Simulation summary

compound  symmetry  case  method  remark  quadrupole coupling eQVzz/h of ¹¹⁵In [MHz]  net spin on the atom (in its Voronoi cell) [electrons]
bixbyite In2O3  #206  calcium at the indium position (Ca_In), charge 0, spin 1/2, on the In site with 6 O at a mean 2.18 Å, about C1 symmetry, nucleus: In with 6 O at 2.13 to 2.20 Å, 2.16 Å from the atom with the most spin  DD-PBE0 on HSE06 geometries  a lower, rearranged state exists  -82.9  -0.009